DFT results

## trigonal Pd$_{9}$Al$_{2}$Cd (space group P-3m1)
DFT (PBEsol) results
mean density of states in a window of roughly ±0.4 eV centred on E$_{F}$: 0.805 states/eV per atom
Voigt–Reuss–Hill shear modulus: 50.39 GPa
isotropic Young's modulus in the Voigt–Reuss–Hill (VRH) scheme: 138.5 GPa
c$_{11}$: 274.8 GPa
c$_{12}$: 144.3 GPa
c$_{13}$: 129.5 GPa

## orthorhombic In$_{4}$AlP$_{4}$As (space group Imm2), biaxial ε$_{∥}$ = +3%, (010) plane
DFT (PBEsol) results
E(ε) − E(0): 17.90 meV atom⁻¹
average in-plane stress (σ$_{xx}$ + σ$_{yy}$)/2 (tensile > 0): 3.753 GPa